Calculated properties

Within harmonic transition-state theory on rev-vdW-DF2, the reaction Ru(EtCp)(dmpd)* → Ru(dmpd)* + (EtCp)* on Ru(10-15) precovered with 1.2 (EtCp) per nm² (1.69 nm² cell, dmpd: 2,4-dimethylpentadienyl) (remark: this method missed its lab check on clean surfaces' barriers; the barrier may be far too high, as the path may not begin at the reactant's lowest pose; the saddle is mainly another motion than the bond's breaking; may be too fast, as any rise to the separated fragments isn't counted) is found to have a log₁₀ of the forward rate constant k$_{f}$ (s⁻¹) at 200 °C of 2.1, a log₁₀ of the forward rate constant k$_{f}$ (s⁻¹) at 300 °C of 3.7, a log₁₀ of the forward rate constant k$_{f}$ (s⁻¹) at 400 °C of 4.8 and a log10 of the reactive sticking probability at 300 °C, assuming no blocking by the layer of 0.0.

MoCl$_{5}$* + SiCl$_{3}$* → MoCl$_{4}$* + SiCl$_{4}$* over the Mo/Si-terminated (110) surface of the tetragonal polymorph of MoSi$_{2}$ was studied in harmonic transition-state theory on RPBE//rev-vdW-DF2, where its base-10 logarithm of the per-site forward rate constant in s⁻¹ at 200 °C and unit coverages equals 5.4, its base-10 logarithm of the per-site forward rate constant in s⁻¹ at 300 °C and unit coverages equals 6.7, its base-10 logarithm of the per-site forward rate constant in s⁻¹ at 400 °C and unit coverages equals 7.7 and its common logarithm of the rate constant of the back reaction in s⁻¹ per site, at 300 °C and unit coverages equals 6.1.

Within harmonic transition-state theory on r2SCAN+rVV10//rev-vdW-DF2, the reaction Ir(cyclo[CCHCHCHCH])(CH2CHCHCH2)* → Ir(CH2CHCHCH2)* + cyclo[CCHCHCHCH]* on Ir(211) (remark: the same calculation in rev-vdW-DF2 missed its lab check on barriers; an adsorbate's ring lies on the surface, and has nearly left its metal) is found to have a log₁₀ of the forward rate constant k$_{f}$ (s⁻¹) at 200 °C of -3.3, a log₁₀ of the forward rate constant k$_{f}$ (s⁻¹) at 300 °C of -0.4 and a log₁₀ of the forward rate constant k$_{f}$ (s⁻¹) at 400 °C of 1.7.

Within harmonic transition-state theory on rev-vdW-DF2, CH$_{3}$CH$_{2}$OH* dissociation to CH$_{2}$CH$_{2}$OH* + H* on I/Mo(110) with 5.3 I atoms/nm² (lateral cell area: 1.12 nm²) (remark: this method missed its lab check on clean surfaces' barriers; the layer rearranges into a higher form than its reference, and a lower one may exist; the barrier may be too high, as the path starts above the reactants' lowest state) is found to have a log₁₀ of the forward rate constant k$_{f}$ (s⁻¹) at 200 °C of 0.5, a log₁₀ of the forward rate constant k$_{f}$ (s⁻¹) at 300 °C of 2.4 and a log₁₀ of the forward rate constant k$_{f}$ (s⁻¹) at 400 °C of 3.7.

the fragmentation of Rh(211)-bound BH$_{2}$OC(CF$_{3}$)(CHC(CF$_{3}$)(O)) into BH$_{2}$ and hexafluoroacetylacetonate (hfac) adsorbates (hfac: hexafluoroacetylacetonate) was studied in harmonic transition-state theory on optB88-vdW//rev-vdW-DF2 (remark: the same calculation in rev-vdW-DF2 missed its lab check on barriers; a lower, chelated state may have been missed), where its log₁₀ of the forward rate constant k$_{f}$ (s⁻¹) at 200 °C equals -0.3, its log₁₀ of the forward rate constant k$_{f}$ (s⁻¹) at 300 °C equals 2.0 and its log₁₀ of the forward rate constant k$_{f}$ (s⁻¹) at 400 °C equals 3.7.

Within harmonic transition-state theory on rev-vdW-DF2, the reaction Co(tmeda)Cl2* → Co(CH3N(CH2)CH2CH2N(CH3)CH3)Cl2* + H* on Si-terminated CoSi2(111) precovered with 6.1 I per nm² (1.49 nm² cell, tmeda: tetramethylethylenediamine) (remark: this method missed its lab check on clean surfaces' barriers; an adsorbed state may be short-lived; the layer rearranges into a higher form than its reference, and a lower one may exist; the search may have missed a lower arrangement of the layer; the barrier may be too low, as DFT didn't follow the whole path; may be too fast, as any rise to the separated fragments isn't counted) is found to have a log₁₀ of the forward rate constant k$_{f}$ (s⁻¹) at 200 °C of 5.1, a log₁₀ of the forward rate constant k$_{f}$ (s⁻¹) at 300 °C of 6.5 and a log₁₀ of the forward rate constant k$_{f}$ (s⁻¹) at 400 °C of 7.5.

the elementary step CoH(PF$_{3}$)$_{4}$* → CoH(PF$_{3}$)$_{3}$* + PF$_{3}$* on CoSi(100) (Co/Si termination) precovered with 10.2 H per nm² (lateral cell area: 1.56 nm²) was studied in harmonic transition-state theory on rev-vdW-DF2 (remark: this method missed its lab check on clean surfaces' barriers; only an estimate, as no saddle converged; may be too fast, as any rise to the separated fragments isn't counted), where its log₁₀ of the forward rate constant k$_{f}$ (s⁻¹) at 200 °C equals -11.6, its log₁₀ of the forward rate constant k$_{f}$ (s⁻¹) at 300 °C equals -7.6, its log₁₀ of the forward rate constant k$_{f}$ (s⁻¹) at 400 °C equals -4.9 and its log10 of the reactive sticking probability at 300 °C, assuming no blocking by the layer equals -20.6.

the reaction SiH3Cl* → SiH2Cl* + H* on Si-terminated IrSi(011) (axes b < a < c) precovered with 19.1 Ir per nm² (1.57 nm² cell) was studied in harmonic transition-state theory on rev-vdW-DF2 (remark: this method missed its lab check on clean surfaces' barriers; it may split as it lands; the saddle is mainly another motion than the bond's breaking), where its log₁₀ of the forward rate constant k$_{f}$ (s⁻¹) at 200 °C equals 10.6, its log₁₀ of the forward rate constant k$_{f}$ (s⁻¹) at 300 °C equals 10.8 and its log₁₀ of the forward rate constant k$_{f}$ (s⁻¹) at 400 °C equals 11.0.

Within harmonic transition-state theory on RPBE//rev-vdW-DF2, the reaction Ti(N(CH3)2)2Cl2* → Ti(CH3NCH2)(N(CH3)2)Cl2* + H* on Al-terminated γ-TiAl(110) precovered with 3.7 CH3CH(CH2)CH3 per nm² (1.37 nm² cell) (remark: the surface itself rearranges; the barrier may be too high, as the path starts above the reactants' lowest state; the layer rearranges into a higher form than its reference, and a lower one may exist; may include a further rebuilding of the surface; may be too fast, as any rise to the separated fragments isn't counted; the reactant is unbound in this method, so this means little) is found to have a log₁₀ of the forward rate constant k$_{f}$ (s⁻¹) at 200 °C of -21.8, a log₁₀ of the forward rate constant k$_{f}$ (s⁻¹) at 300 °C of -15.8 and a log₁₀ of the forward rate constant k$_{f}$ (s⁻¹) at 400 °C of -11.6.

AlCl2I* → AlCl2* + I* on Al/Cu-terminated θ-CuAl2(101) was studied in harmonic transition-state theory on RPBE//rev-vdW-DF2, where its log₁₀ of the forward rate constant k$_{f}$ (s⁻¹) at 200 °C equals 11.6, its log₁₀ of the forward rate constant k$_{f}$ (s⁻¹) at 300 °C equals 11.7, its log₁₀ of the forward rate constant k$_{f}$ (s⁻¹) at 400 °C equals 11.8, its common logarithm of the rate constant of the back reaction in s⁻¹ per site, at 300 °C and unit coverages equals 10.1 and its log10 of the reaction probability per gas-surface collision at 300 °C equals 0.0.

the reaction Hf(HN(CH3)2)CpN* → HfCpN* + HN(CH3)2* on Hf/N-terminated HfN(100) was studied in harmonic transition-state theory on rev-vdW-DF2 (remark: this method missed its lab check on barriers), where its log₁₀ of the forward rate constant k$_{f}$ (s⁻¹) at 200 °C equals 8.6, its log₁₀ of the forward rate constant k$_{f}$ (s⁻¹) at 300 °C equals 9.3, its log₁₀ of the forward rate constant k$_{f}$ (s⁻¹) at 400 °C equals 9.8 and its common logarithm of the rate constant of the back reaction in s⁻¹ per site, at 300 °C and unit coverages equals 6.2.

the reaction Ni(tmeda)(C2H5)Cl* + H* → Ni(tmeda)Cl* + C2H6* on Al-terminated NiAl(100) (tmeda: tetramethylethylenediamine) was studied in harmonic transition-state theory on r2SCAN+rVV10//rev-vdW-DF2 (remark: the same calculation in rev-vdW-DF2 missed its lab check on barriers; a bond is so stretched that an adsorbate may be little more than its pieces; a pose with a barely broken bond is lower; an earlier saddle may be higher), where its base-10 logarithm of the per-site forward rate constant in s⁻¹ at 200 °C and unit coverages equals 13.0, its base-10 logarithm of the per-site forward rate constant in s⁻¹ at 300 °C and unit coverages equals 13.1 and its base-10 logarithm of the per-site forward rate constant in s⁻¹ at 400 °C and unit coverages equals 13.1.